Within PBE+D3(BJ), Bi substituting for Te in WMoSe2Te2 (P-6m2) (under +1.2% of biaxial strain in the (0001) plane, 25% Bi) is found to have a calculated gap between filled and empty levels of 0.000 eV.